Within a collision-limit estimate on ωB97M(2)//PBE0-D3(BJ), the gas-phase reaction InH3(py) → InH3 + pyridine (py: pyridine) (remark: not checked against measurements) is found to have a log10 of an upper bound on the high-pressure rate constant in s⁻¹ at 200 °C of 7.9, a log10 of an upper bound on the high-pressure rate constant in s⁻¹ at 300 °C of 9.5 and a log10 of an upper bound on the high-pressure rate constant in s⁻¹ at 400 °C of 10.7. the gas-phase reaction PH2(OMe) → PH2 + OMe was studied in a collision-limit estimate on ωB97M(2)//PBE0-D3(BJ) (remark: not checked against measurements), where its log10 of an upper bound on the high-pressure rate constant in s⁻¹ at 200 °C equals -18.5, its log10 of an upper bound on the high-pressure rate constant in s⁻¹ at 300 °C equals -12.1 and its log10 of an upper bound on the high-pressure rate constant in s⁻¹ at 400 °C equals -7.6.